Simulation summary

| Crystal | Case | Functional | Remark | ⁶⁷Zn quadrupolar coupling constant C_Q [MHz] |
|---|---|---|---|---|
| amorphous InGaZnO4 of low density (4.75 g/cm³) | Zn atom (bonded to 4 O at 1.90 to 2.12 Å), defect-free, quenched sample 8 | LAK on r²SCAN geometries | such values missed their lab check; a learned potential made the glass | 18.9 |